Computed values

We ran DFT (LDA) on a 2D sheet of 4H-CdBr₂ (2L) and found that its electron affinity χ is 4.4 eV.

When the monoclinic Y₆AuAg₅ (001) surface in P2/m, #10 (7.6 Å thick layer) is calculated with hybrid DFT (HSE06), the calculated band-gap energy is 0.0 eV.

When the monoclinic ScPdAu₄ (010) surface in C2/m, #12 (8.6 Å thick layer) is calculated with DFT-PBEsol, the specific surface energy is 1.4 J m⁻².

When monoclinic Nb₆SnWS₁₆ in Pm, #6 is calculated with PET-OMAD-S (machine-learned potential) (remark: doubtful: it includes the strain energy of another functional's geometry), the formation energy referenced to the R3m phases of Nb₃WS₈ and Nb₃SnS₈ is 42.23 meV per atom.